First-principles data

amorphous In-Zn-O with In:Zn = 1:5, O atom (bonded to 1 In and 3 Zn; to 1 In and 2 Zn without the defect; 2.98 Å from the defect) at an O vacancy (charge 0; the missing O was bonded to 2 In and 2 Zn; nearest metals In at 1.7 Å, Zn at 1.9 Å, Zn at 2.1 Å, In at 2.9 Å and Zn at 3.2 Å) | r²SCAN (remark: not checked against measurements; a learned potential made the glass; it may ionize in a larger cell; with the core hole its sign may differ) | O 1s XPS binding energy shift (initial-state approximation) referenced to the mean of all O sites in the defect-free film: -0.02 eV | initial-state oxygen 1s core-electron binding energy minus that of the same atom without the defect: 0.40 eV
amorphous In-Zn-O with In:Zn = 1:2, O atom (of a hydroxyl; neighbours Zn at 1.99 Å (which has 4 O), Zn at 2.03 Å (4 O), Zn at 2.12 Å (6 O); H at 0.986 Å; 0.99 Å from the defect) at interstitial H (charge +1; as a hydroxyl; nearest metals Zn at 2.3 Å, Zn at 2.4 Å, In at 2.5 Å, Zn at 2.5 Å and Zn at 2.6 Å) | r²SCAN (remark: not checked against measurements; a learned potential made the glass; without the cell's charged background, about 0.2 eV higher per unit of positive charge; with the core hole its sign may differ) | O 1s XPS binding energy shift (initial-state approximation) referenced to the mean of all O sites in the defect-free film: 0.62 eV | initial-state oxygen 1s core-electron binding energy minus that of the same atom without the defect: 1.11 eV
amorphous InGaZnO4 generated with a cooling rate of 270 K/ps, O atom (bonded to 2 In and 1 Zn; 3.49 Å from the defect) at an O vacancy with one H 3.5 Å away (charge -1; as H on metal; the missing O was bonded to 1 In and 3 Zn; the metals nearest to the vacant site are In at 1.6 Å, In at 1.8 Å, Zn at 2.0 Å, Zn at 3.6 Å and In at 3.9 Å) | r²SCAN (remark: not checked against measurements; a learned potential made the glass; metals trap two of the electrons, and in HSE06 such forms are almost never as stable as charge +1; includes a lasting rearrangement of the glass; without the cell's charged background, about 0.2 eV higher per unit of positive charge; with the core hole its sign may differ) | O 1s XPS binding energy shift (initial-state approximation) referenced to the mean of all O sites in the defect-free film: 0.07 eV | initial-state oxygen 1s core-electron binding energy minus that of the same atom without the defect: -0.06 eV
amorphous mixed oxide of indium, gallium and zinc in the atomic proportions 3:1:1, O atom (of a hydroxyl; neighbours Ga at 1.93 Å (which has 4 O), Zn at 2.08 Å (5 O), In at 2.22 Å (6 O); H at 1.015 Å; 1.01 Å from the defect) at interstitial H (charge -1; as a hydroxyl; nearest metals Ga at 2.4 Å, Zn at 2.5 Å, In at 2.6 Å, In at 2.8 Å and In at 2.9 Å) | r²SCAN (remark: not checked against measurements; a learned potential made the glass; it may ionize in a larger cell; metals trap two of the electrons, and in HSE06 such forms are almost never as stable as charge +1; includes a lasting rearrangement of the glass; without the cell's charged background, about 0.2 eV higher per unit of positive charge; with the core hole its sign may differ) | O 1s XPS binding energy shift (initial-state approximation) referenced to the mean of all O sites in the defect-free film: 1.31 eV | initial-state oxygen 1s core-electron binding energy minus that of the same atom without the defect: 1.21 eV
amorphous In-Ga-Zn oxide (In:Ga:Zn = 5:1:6), O atom (bonded to 4 In; 2.96 Å from the defect) at an O vacancy holding one H (charge +1; as H on metal; the missing O was bonded to 3 In; nearest metals In at 2.1 Å, In at 2.3 Å, In at 2.5 Å, Zn at 3.4 Å and In at 3.5 Å) | r²SCAN (remark: not checked against measurements; a learned potential made the glass; without the cell's charged background, about 0.2 eV higher per unit of positive charge; with the core hole its sign may differ) | O 1s XPS binding energy shift (initial-state approximation) referenced to the mean of all O sites in the defect-free film: 0.16 eV | initial-state oxygen 1s core-electron binding energy minus that of the same atom without the defect: 0.10 eV
amorphous In-Ga-O with In:Ga = 1:5, O atom (bonded to 1 In and 2 Ga; to 1 In and 3 Ga without the defect; 2.04 Å from the defect) at interstitial H (charge -1; as a hydroxyl; nearest metals Ga at 2.4 Å, Ga at 2.6 Å, Ga at 2.7 Å, Ga at 2.7 Å and Ga at 2.8 Å) | r²SCAN (remark: not checked against measurements; a learned potential made the glass; metals trap two of the electrons, and in HSE06 such forms are almost never as stable as charge +1; without the cell's charged background, about 0.2 eV higher per unit of positive charge; with the core hole its sign may differ) | O 1s XPS binding energy shift (initial-state approximation) referenced to the mean of all O sites in the defect-free film: 0.21 eV | initial-state oxygen 1s core-electron binding energy minus that of the same atom without the defect: -0.60 eV
amorphous Ga-Zn oxide (Ga:Zn = 2:1), O atom (bonded to 2 Ga and 1 Zn; 3.21 Å from the defect) at an O vacancy (charge 0; the missing O was bonded to 2 Ga and 1 Zn; nearest metals Ga at 1.4 Å, Ga at 1.7 Å, Zn at 2.3 Å, Ga at 3.1 Å and Ga at 3.1 Å) | r²SCAN (remark: not checked against measurements; a learned potential made the glass; with the core hole its sign may differ) | O 1s XPS binding energy shift (initial-state approximation) referenced to the mean of all O sites in the defect-free film: -0.68 eV | initial-state oxygen 1s core-electron binding energy minus that of the same atom without the defect: -0.15 eV
amorphous mixed oxide of indium, gallium and zinc in the atomic proportions 1:2:1, O atom (bonded to 1 In and 2 Ga; 3.89 Å from the defect) at an O vacancy with one H 3.9 Å away (charge -1; as H on metal; the missing O was bonded to 2 Ga and 1 Zn; the metals nearest to the vacant site are Ga at 1.3 Å, Ga at 2.1 Å, In at 2.1 Å, Ga at 3.3 Å and Ga at 3.4 Å) | r²SCAN (remark: not checked against measurements; a learned potential made the glass; metals trap two of the electrons, and in HSE06 such forms are almost never as stable as charge +1; without the cell's charged background, about 0.2 eV higher per unit of positive charge; with the core hole its sign may differ) | O 1s XPS binding energy shift (initial-state approximation) referenced to the mean of all O sites in the defect-free film: -0.41 eV | initial-state oxygen 1s core-electron binding energy minus that of the same atom without the defect: 0.04 eV
amorphous In-Zn-O with In:Zn = 5:1, O atom (bonded to 3 In; to 4 In without the defect; 2.87 Å from the defect) at interstitial H (charge -1; as a hydroxyl; nearest metals In at 2.6 Å, In at 2.6 Å, In at 2.7 Å, Zn at 2.9 Å and In at 2.9 Å) | r²SCAN (remark: not checked against measurements; a learned potential made the glass; it may ionize in a larger cell; metals trap two of the electrons, and in HSE06 such forms are almost never as stable as charge +1; includes a lasting rearrangement of the glass; without the cell's charged background, about 0.2 eV higher per unit of positive charge; with the core hole its sign may differ) | O 1s XPS binding energy shift (initial-state approximation) referenced to the mean of all O sites in the defect-free film: -0.07 eV | initial-state oxygen 1s core-electron binding energy minus that of the same atom without the defect: -0.24 eV
Ga2O3 (amorphous), O atom (bonded to 3 Ga; to 2 Ga without the defect; 3.27 Å from the defect) at an O vacancy holding two H (charge 0; as two H on metals; the missing O was bonded to 3 Ga; nearest metals Ga at 1.6 Å, Ga at 2.0 Å, Ga at 2.1 Å, Ga at 3.0 Å and Ga at 3.6 Å) | r²SCAN (remark: not checked against measurements; a learned potential made the glass; with the core hole its sign may differ) | O 1s XPS binding energy shift (initial-state approximation) referenced to the mean of all O sites in the defect-free film: -0.61 eV | initial-state oxygen 1s core-electron binding energy minus that of the same atom without the defect: 0.13 eV
amorphous mixed oxide of indium, gallium and zinc in the atomic proportions 1:4:1, O atom (bonded to 3 Ga; 2.94 Å from the defect) at interstitial H (charge +1; as a hydroxyl; nearest metals Ga at 2.4 Å, Ga at 2.4 Å, Zn at 2.4 Å, Ga at 2.8 Å and Zn at 3.1 Å) | r²SCAN (remark: not checked against measurements; a learned potential made the glass; without the cell's charged background, about 0.2 eV higher per unit of positive charge; with the core hole its sign may differ) | O 1s XPS binding energy shift (initial-state approximation) referenced to the mean of all O sites in the defect-free film: 0.05 eV | initial-state oxygen 1s core-electron binding energy minus that of the same atom without the defect: 0.08 eV
amorphous In-Zn oxide (In:Zn = 2:1), O atom (bonded to 1 In and 2 Zn; 1.96 Å from the defect) at interstitial H (charge -1; as a hydroxyl; nearest metals Zn at 2.5 Å, In at 2.5 Å, Zn at 2.5 Å, In at 2.9 Å and Zn at 3.1 Å) | r²SCAN (remark: not checked against measurements; a learned potential made the glass; it may ionize in a larger cell; metals trap two of the electrons, and in HSE06 such forms are almost never as stable as charge +1; without the cell's charged background, about 0.2 eV higher per unit of positive charge; with the core hole its sign may differ) | O 1s XPS binding energy shift (initial-state approximation) referenced to the mean of all O sites in the defect-free film: -0.47 eV | initial-state oxygen 1s core-electron binding energy minus that of the same atom without the defect: 0.28 eV